First-principles data

Within DFT (r2SCAN), the (11-2) surface of α-Zn3(PO4)2 (C2/c) (ending in Zn over ZnO2, from the bulk band edges) is found to have an ionization energy of 7.7 eV.